a HfNi2Si2/ZnO(000-1) Schottky junction was studied in r2SCAN with HSE06 band edges (remark: this method failed its lab check), where its barrier height Φ_Bn equals -0.56 eV and its barrier height Φ_Bp equals 3.06 eV.

a-Y0.8Zr0.2O1.6 deposited on GaSb was studied in r2SCAN with hybrid band edges (remark: a learned potential made the glass; this method failed its lab check), where its electron injection barrier equals 1.98 eV and its hole injection barrier equals 3.11 eV.

PtSi(100)/Nb2O5(100) was studied in r2SCAN+rVV10 with HSE06 band edges (remark: this method failed a lab check: a barrier's change between two metals on one substrate), where its barrier height Φ_Bn equals 0.22 eV and its barrier height Φ_Bp equals 3.88 eV.

Within r2SCAN+rVV10 with HSE06 band edges, Ti3B4(001)/ZrMo2O8(001) (remark: this method failed a lab check: a barrier's change between two metals on one substrate) is found to have a barrier height Φ_Bn of 0.48 eV and a barrier height Φ_Bp of 3.85 eV.

Within r2SCAN with HSE06 band edges, an Er3Si5/6H-SiC(000-1) Schottky junction (remark: this method failed its lab check; 4f levels left out) is found to have a barrier height Φ_Bn of 1.75 eV and a barrier height Φ_Bp of 1.16 eV.

Within r2SCAN+rVV10 with HSE06 band edges, Sb(0001) in contact with fluorite-structured CdF2(110) is found to have a barrier height Φ_Bn of 1.60 eV.

a TiSi/Si(111) Schottky junction, with segregated Be was studied in r2SCAN with HSE06 band edges (remark: this method failed its lab check), where its barrier height Φ_Bn equals 0.39 eV and its barrier height Φ_Bp equals 0.73 eV.

Within r2SCAN with HSE06 band edges, a Lu3Si5/Si(001) Schottky junction, with segregated S (remark: this method failed its lab check) is found to have a barrier height Φ_Bn of 0.01 eV and a barrier height Φ_Bp of 1.11 eV.

Within r2SCAN+rVV10 with HSE06 band edges, Cmcm TiSi2(010) on P63/mmc MgMoN2(0001) (remark: this method failed a lab check: a barrier's change between two metals on one substrate) is found to have a barrier height Φ_Bn of 1.55 eV and a barrier height Φ_Bp of -0.27 eV.

a TiSi/Si(110) Schottky junction, with segregated Cl was studied in r2SCAN with HSE06 band edges (remark: this method failed its lab check), where its barrier height Φ_Bn equals 0.24 eV and its barrier height Φ_Bp equals 0.88 eV.

Within r2SCAN+rVV10 with HSE06 band edges, LuMg(100)/InN(10-10) (remark: this method failed a lab check: a barrier's change between two metals on one substrate) is found to have a barrier height Φ_Bn of -1.15 eV and a barrier height Φ_Bp of 1.83 eV.

TaPt3 on InGaAs2(110) was studied in r2SCAN with HSE06 band edges (remark: this method failed its lab check), where its barrier height Φ_Bn equals 0.01 eV and its barrier height Φ_Bp equals 0.51 eV.

Ti5Si3 on diamond(111) was studied in r2SCAN with HSE06 band edges (remark: this method failed its lab check), where its barrier height Φ_Bn equals 4.14 eV and its barrier height Φ_Bp equals 1.16 eV.

Within r2SCAN+rVV10 with HSE06 band edges, I4/mmm WSi2(101) on R3m MoS2(0001) (remark: this method failed a lab check: a barrier's change between two metals on one substrate) is found to have a barrier height Φ_Bn of 0.87 eV and a barrier height Φ_Bp of 0.55 eV.

Within r2SCAN with HSE06 band edges, a LaS/Ge(111) Schottky junction (remark: this method failed its lab check) is found to have a barrier height Φ_Bn of 0.32 eV and a barrier height Φ_Bp of 0.33 eV.

Within r2SCAN with hybrid band edges, amorphous Nb0.7Ba0.3O2.05 on Ge (remark: a learned potential made the glass; this method failed its lab check) is found to have an electron injection barrier of 1.734 eV and a hole injection barrier of 3.314 eV.

Within r2SCAN+rVV10 with HSE06 band edges, IrO2(100)/tetragonal ZrO2(100) (remark: this method failed a lab check: a barrier's change between two metals on one substrate) is found to have a barrier height Φ_Bn of 2.72 eV and a barrier height Φ_Bp of 2.97 eV.

FeNi3(111)/Si2N2O(010) was studied in r2SCAN+rVV10 with HSE06 band edges (remark: this method failed a lab check: a barrier's change between two metals on one substrate), where its barrier height Φ_Bn equals 4.02 eV and its barrier height Φ_Bp equals 2.63 eV.

TiIr3(111)/FeP2(010) was studied in r2SCAN+rVV10 with HSE06 band edges (remark: this method failed a lab check: a barrier's change between two metals on one substrate), where its barrier height Φ_Bn equals 0.31 eV and its barrier height Φ_Bp equals 1.30 eV.

Within r2SCAN+rVV10 with HSE06 band edges, Cd(0001) in contact with ZrO2(−111) (baddeleyite type) is found to have a barrier height Φ_Bn of 1.07 eV.

TaN on α-Ga2O3(0001) was studied in r2SCAN with HSE06 band edges (remark: this method failed its lab check), where its barrier height Φ_Bn equals 0.70 eV and its barrier height Φ_Bp equals 3.93 eV.

Within r2SCAN with HSE06 band edges, a TiRu/β-Ga2O3(001) Schottky junction (remark: this method failed its lab check) is found to have a barrier height Φ_Bn of 0.12 eV and a barrier height Φ_Bp of 4.07 eV.

Within r2SCAN with HSE06 band edges, a Ru2Si/AlP(001) Schottky junction (remark: this method failed a lab check: a barrier's change between two contacts on one III–V crystal; this method failed a lab check: a barrier's change between two nitrides or other such compounds on Si or Ge) is found to have a barrier height Φ_Bn of 0.70 eV and a barrier height Φ_Bp of 1.56 eV.

Within r2SCAN with HSE06 band edges, a ScNiSi/BP(001) Schottky junction (remark: this method failed its lab check) is found to have a barrier height Φ_Bn of 1.19 eV and a barrier height Φ_Bp of 0.76 eV.